r2SCAN+rVV10 run on scheelite-type NH4TcO4 finished: elastic constant (C16) = -4.9 GPa
r2SCAN+rVV10 run on BaY2S4 [Pnma, No. 62] finished: hole mass (along a) = 0.49 m_e, hole mass (along c) = 1.8 m_e, hole mass (along b) = 2.4 m_e
r2SCAN+rVV10 run on C18H17BrOTi [P-1] finished: mean Bader charge (Ti) = 1.76 e, mean Bader charge (H) = 0.07 e, mean Bader charge (C) = -0.06 e, mean Bader charge (O) = -1.18 e, mean Bader charge (Br) = -0.68 e
r2SCAN shifted to the HSE06 gap run on Rb2PbZr3O8 [R3m, No. 160] finished: refractive index at 589 nm (across c) = 2.02, refractive index at 589 nm (along c) = 1.87
r2SCAN+rVV10 run on La2PdAgSb4 [P-4m2] finished: electrons per atom (filled shells, Ag 4d) = 9.8, band centre from the Fermi level (filled shells, Ag 4d) = -5.09 eV, electrons per atom (filled shells, Sb 5s) = 1.6, band centre from the Fermi level (filled shells, Sb 5s) = -9.22 eV, electrons per atom (filled shells, Sb 5p) = 3.5, band centre from the Fermi level (filled shells, Sb 5p) = -2.57 eV
DFT (r2SCAN) run on MgCoNiSn [F-43m] finished: magnetisation = 0.29 T, spin polarisation at Fermi level = 17 %
r2SCAN+U+rVV10 run on MnHCO3 [P21/c, No. 14] finished: calculated band gap = 1.97 eV
hybrid DFT (HSE06) run on Fr2CeAgBr6 [Fm-3m, No. 225] finished: calculated least direct gap = 4.62 eV
DFT (r2SCAN) run on monoclinic SrIrO3 finished: electrons per atom (filled shells, Ir 5d) = 6.7, band centre from the Fermi level (filled shells, Ir 5d) = -3.69 eV, electrons per atom (filled shells, O 2p) = 5.0, band centre from the Fermi level (filled shells, O 2p) = -4.35 eV
r2SCAN+U run on Na3CeI6 [C2, No. 5] finished: site moments (Ce) = 1.03 μB
hybrid DFT (HSE06) run on Na3PuO4(OH)2 [Fdd2, No. 43] finished: calculated least direct gap = 3.76 eV
DFT (r2SCAN) run on Pd3Be [Cmcm, No. 63] finished: mean Bader charge (Pd) = -0.52 e, mean Bader charge (Be) = 1.55 e